Calculations on an O atom (bonded to 2 In and 1 Zn; 3.71 Å from the defect) at an O vacancy (charge 0; the missing O was bonded to 2 In and 1 Zn; nearest metals In at 1.7 Å, In at 2.0 Å, Zn at 2.6 Å, Ga at 3.4 Å and Ga at 3.7 Å) in InGaZnO4 (amorphous) with HSE06 on r2SCAN geometries (remark: such values missed their lab check; a learned potential made the glass) yield a ¹⁷O QCC (C_Q) of 5.25 MHz.